{"compound": "K2TaNbO6", "space_group": "Pm", "system": "neutral O vacancy (site 3 of 5), 30-atom cell", "method": "PBEsol", "average outward displacement of the defect's nearest neighbors [Å]": 0.278, "maximum host-atom displacement Δr_max [Å]": 0.282}
{"compound": "zinc-blende CdTe (110)", "system": "thickness t = 11.4 Å", "method": "LDA", "calculated band gap Eg [eV]": 1.22, "lab value": "bulk CdTe (F-43m): band gap = 1.45 eV (298 K)"}
{"compound": "hcp Ru (101̄0)", "space_group": "P6₃/mmc, no. 194", "system": "thickness t = 11.8 Å", "method": "PBE", "surface energy [J/m^2]": 2.97}
{"compound": "1T-TaS₂", "space_group": "P3̄m1, no. 164", "system": "Se_{S}, 1 out of 18", "method": "PBE+D3(BJ)", "substitutional energy [eV]": 0.57}